| Compound | Method | Remark | Standard deviation over sites of the effective correlation energy U [eV] |
|---|---|---|---|
| N on O's site in amorphous In-Ga-Zn oxide (In:Ga:Zn = 5:1:3) | HSE06 | a learned potential made the glass; not checked against measurements, and a related check on crystals missed; a single hole may be bound too weakly | 0.66 |
| O-site N in amorphous Ga-Zn mixed oxide ([Ga]:[Zn] = 1:5) | HSE06 (relaxed in HSE06) | a learned potential made the glass; not checked against measurements, and a related check on crystals missed | 0.52 |
| N_O in amorphous In-Ga-Zn-O (In:Ga:Zn = 1:4:1) | r2SCAN | a learned potential made the glass; not checked against measurements, and a related check on crystals missed; a single hole may be bound too weakly | 0.55 |
| N on O's site in amorphous In-Zn oxide (In:Zn = 1:2) | DD-PBE0 | a learned potential made the glass; not checked against measurements, and a related check on crystals missed; a single hole may be bound too weakly | 0.55 |
| N_O in amorphous In-Ga-Zn-O (In:Ga:Zn = 2:2:1) | r2SCAN | a learned potential made the glass; not checked against measurements, and a related check on crystals missed; a single hole may be bound too weakly | 0.59 |
| N_O in amorphous In-Ga-Zn-O (In:Ga:Zn = 3:1:2) | r2SCAN | a learned potential made the glass; not checked against measurements, and a related check on crystals missed; a single hole may be bound too weakly | 0.75 |